Simulation summary

r2SCAN predicts that Pt3Ti (space group Pmmn, orthorhombic) has a distance between nearest platinum atoms of 2.73 Å and a closest Ti–Pt contact distance of 2.75 Å.

r²SCAN+rVV10 gives ClCuSe (space group Cmce, orthorhombic) a closest Cu–Cl contact distance of 2.29 Å and a distance between nearest selenium atoms of 2.33 Å.

r2SCAN gives Ag2LaMg2Sn2 (space group R-3m, rhombohedral) a closest Mg–Ag contact distance of 2.81 Å, a closest Ag–Sn contact distance of 2.84 Å and a closest La–Sn contact distance of 3.31 Å.

r2SCAN gives GaOSc4Si (space group Cmcm, orthorhombic) a closest Sc–O contact distance of 2.08 Å, a closest Sc–Ga contact distance of 2.81 Å and a closest Sc–Si contact distance of 2.81 Å.

r2SCAN predicts that Au10BiLa (space group Pmmm, orthorhombic) has a distance between nearest gold atoms of 2.74 Å, a closest Au–Bi contact distance of 3.16 Å and a closest La–Au contact distance of 3.26 Å.

r2SCAN predicts that Y3RhPt2ZnIn2 (space group Amm2) has a closest Rh–Zn contact distance of 2.60 Å, a closest Rh–In contact distance of 2.74 Å, a closest Pt–Zn contact distance of 2.83 Å, a closest Y–Rh contact distance of 2.90 Å and a closest Y–Pt contact distance of 2.95 Å.

r2SCAN predicts that WRh4Zn3 (space group P4/mmm) has a closest Rh–Zn contact distance of 2.61 Å and a closest W–Rh contact distance of 2.61 Å.

r2SCAN predicts that Ac3AmCu2O8 (space group P4mm, tetragonal) has a closest Cu–O contact distance of 2.02 Å, a closest Am–O contact distance of 2.34 Å and a closest Ac–O contact distance of 2.43 Å.

r2SCAN predicts that F9SnTl3Zn2 (space group P-3m1, trigonal) has a closest Zn–F contact distance of 2.01 Å, a closest Sn–F contact distance of 2.36 Å and a closest Tl–F contact distance of 2.90 Å.

r2SCAN predicts that Fe3Se4 (space group I4_1, tetragonal) has a closest Fe–Se contact distance of 2.36 Å.

r²SCAN+rVV10 gives Ag6TcCl12 (space group R-3) a closest Tc–Cl contact distance of 2.35 Å and a closest Ag–Cl contact distance of 2.50 Å.

r2SCAN gives BaIn2Zn2 (space group I4/mmm, tetragonal) a distance between nearest zinc atoms of 2.56 Å, a closest Zn–In contact distance of 2.85 Å and a closest Ba–Zn contact distance of 3.52 Å.

r²SCAN+rVV10 predicts that Cs3Na3CdBr8 (space group R-3m) has a closest Cd–Br contact distance of 2.82 Å, a closest Na–Br contact distance of 2.97 Å and a closest Cs–Br contact distance of 3.53 Å.

r2SCAN gives BrCu (space group Fm-3m, cubic) a closest Cu–Br contact distance of 2.68 Å.

r²SCAN+U predicts that MnO8S2 (space group R3, rhombohedral) has a closest S–O contact distance of 1.41 Å and a closest Mn–O contact distance of 1.86 Å.

r²SCAN+U gives Cu3FeO16P4 (space group Pm, monoclinic) a closest P–O contact distance of 1.50 Å, a closest Cu–O contact distance of 1.82 Å and a closest Fe–O contact distance of 1.93 Å.

r2SCAN predicts that Hf4Zr2In3N3 (space group C2/c) has a closest Hf–N contact distance of 2.23 Å, a closest Zr–N contact distance of 2.28 Å and a closest Hf–In contact distance of 3.09 Å.

r2SCAN predicts that Li3Sc2Se6Y (space group C2/m, monoclinic) has a closest Sc–Se contact distance of 2.72 Å, a closest Li–Se contact distance of 2.73 Å and a closest Y–Se contact distance of 2.83 Å.

r2SCAN gives Cs2O8PdS2 (space group P-1, triclinic) a closest S–O contact distance of 1.45 Å, a closest Pd–O contact distance of 2.02 Å and a closest Cs–O contact distance of 3.02 Å.

r2SCAN predicts that TlSeO4 (space group R-3) has a closest Se–O contact distance of 1.62 Å and a closest Tl–O contact distance of 2.25 Å.

r2SCAN gives AlCuGa2 (space group P2_1/m, monoclinic) a closest Cu–Al contact distance of 2.46 Å and a distance between nearest gallium atoms of 2.49 Å.

r²SCAN+rVV10 gives AuBi2Rb3 (space group C2/c, monoclinic) a closest Au–Bi contact distance of 2.74 Å and a closest Rb–Au contact distance of 3.37 Å.

r²SCAN+rVV10 gives ClNpTe (space group Pmmn, orthorhombic) a closest Np–Cl contact distance of 2.76 Å and a closest Np–Te contact distance of 3.13 Å.

r2SCAN gives CaF11Sn2 (space group Ibam, orthorhombic) a closest Sn–F contact distance of 1.94 Å, a distance between nearest fluorine atoms of 2.09 Å and a closest Ca–F contact distance of 2.40 Å.

r2SCAN gives BaCe2NpN5 (space group Immm) a closest Np–N contact distance of 2.07 Å, a closest Ce–N contact distance of 2.29 Å and a closest Ba–N contact distance of 3.08 Å.

r2SCAN gives FeRhIrGa (space group F-43m) a closest Fe–Ir contact distance of 2.60 Å, a closest Fe–Rh contact distance of 2.60 Å and a closest Rh–Ga contact distance of 2.60 Å.

r2SCAN gives Sc3Mn4Ge4 (space group Immm) a closest Mn–Ge contact distance of 2.48 Å and a closest Sc–Ge contact distance of 2.90 Å.

r2SCAN gives Y2ScGaN (space group P4/mmm) a closest Sc–N contact distance of 2.20 Å, a closest Y–N contact distance of 2.37 Å and a closest Y–Ga contact distance of 3.23 Å.

r2SCAN gives Ag3Sc3AlSe8 (space group R-3m) a closest Al–Se contact distance of 2.59 Å, a closest Sc–Se contact distance of 2.68 Å and a closest Ag–Se contact distance of 2.82 Å.

r²SCAN+rVV10 gives CsH2Se2Tl (space group I4/m, tetragonal) a closest H–Se contact distance of 1.48 Å, a closest Tl–Se contact distance of 3.27 Å and a closest Cs–Se contact distance of 3.61 Å.

r²SCAN+U gives Cl6NiPdRb2 (space group Fm-3m, cubic) a closest Ni–Cl contact distance of 2.41 Å, a closest Pd–Cl contact distance of 2.52 Å and a closest Rb–Cl contact distance of 3.49 Å.

r²SCAN+rVV10 predicts that C26H12N4S2 (space group P-1) has a closest C–H contact distance of 1.08 Å, a closest C–N contact distance of 1.16 Å, a distance between nearest carbon atoms of 1.36 Å and a closest C–S contact distance of 1.73 Å.